Compound  Case  Theory  Remark  Ground-state q_Bader(O) [e]
α-cristobalite SiO2(101) surface with 4.9 single silanol groups per nm²  O atom (in C9H17N2O3Zr; bonded to 2 O) of the adsorbed product of the step O-Zr(C5H5)(NMe2)2* + O3 → O-Zr(C5H5)(NMe2)(NMeCH2-OOOH)* (earlier: ZrCp(NMe2)3 binds at O-H and loses NMe2 as HNMe2), areal coverage of 0.61 per square nanometer  r²SCAN on r²SCAN+rVV10 geometries  the product may have lower forms  -0.06